DFT results

Within r2SCAN+rVV10, TlSbSe2 [P21/m] is found to have a shear modulus of 14.9 GPa, an elastic modulus of 38.6 GPa, a Poisson coefficient of 0.30, a density ρ of 7.17 g/cm³, an incompressibility K of 30.8 GPa and a universal anisotropy of 3.2.

Within DFT-r2SCAN, G-phase Ni16Cr6Si7 is found to have a shear modulus of 100 GPa, an elastic modulus of 255 GPa, a Poisson coefficient of 0.27, a density ρ of 7.16 g/cm³, an incompressibility K of 187 GPa and a universal anisotropy of 0.01.